Calculated properties

HfRuSn [F-43m]; SCAN; formation energy -0.44 eV/atom
CuNb₂ [P4/nmm, No. 129]; MACE-MPA-0 (machine-learned potential); formation energy 0.02 eV/atom
AlTi₂C [R3m, No. 160]; HSE06; formation energy -0.82 eV/atom
Al₉TiY₂ [P3̄m1, No. 164]; PET-OMAD-S (machine-learned potential); formation energy -0.40 eV/atom
Ta₄CN [C2/m, No. 12]; SevenNet-0 (machine-learned potential); formation energy -0.75 eV/atom
C₂H₃AuClN [P2₁/m, No. 11]; optB86b-vdW (remark: doubtful: it includes the strain energy of another functional's geometry); formation energy -0.08 eV/atom
MgSc2InN [P4/mmm]; MACE-MPA-0 (machine-learned potential); formation energy -0.93 eV/atom
Zn₂AuCa₂ [Immm, No. 71]; N12; formation energy -0.33 eV/atom
Ni₅SiAs [P4/mmm, No. 123]; HSE06 (remark: doubtful: it includes the strain energy of another functional's geometry); formation energy -0.37 eV/atom
Ti3Fe [Immm]; MACE-MPA-0 (machine-learned potential); formation energy -0.19 eV/atom
Ga₂AgCaGe [I4mm, No. 107]; HSE06 (remark: doubtful: it includes the strain energy of another functional's geometry); formation energy -0.35 eV/atom
MgCoSb [F4̄3m, No. 216]; MACE-MPA-0 (machine-learned potential); formation energy -0.17 eV/atom
Mg2GeO4 [Fd-3m]; LDA (remark: doubtful: it includes the strain energy of another functional's geometry); formation energy -2.72 eV/atom
ZrTeHBr [R3m, No. 160]; RPA@r²SCAN; formation energy -1.12 eV/atom
LaAlCO [P63mc]; r²SCAN; formation energy -1.62 eV/atom
KRbNa2S2 [P4mm]; r²SCAN; formation energy -1.29 eV/atom
ordered Cd₀.₅Zn₀.₅Se₀.₅Te₀.₅ [R3m, No. 160]; PBEsol; formation energy -0.43 eV/atom
ZrLuGe₄ [Pm, No. 6]; PET-OMAD-S (machine-learned potential); formation energy -0.68 eV/atom
Ni₂PdWGe₂ [P4mm, No. 99]; HSE06; formation energy -0.17 eV/atom
Bi₃O₄I [P4/mmm, No. 123]; PBEsol; formation energy -1.23 eV/atom
TaN [P63/mmc]; r²SCAN; formation energy -1.06 eV/atom; vs expt.: TaN (phase not stated): formation enthalpy -58.2 kcal/mol (298 K)
HgPbS₂ [P3m1, No. 156]; PET-OMAD-S (machine-learned potential); formation energy -0.25 eV/atom
ordered AgGaSe₁.₅Te₀.₅ [C2, No. 5]; LAK (remark: doubtful: it includes the strain energy of another functional's geometry); formation energy -0.52 eV/atom
GaHgCl₄ [P1̄, No. 2]; LDA; formation energy -1.12 eV/atom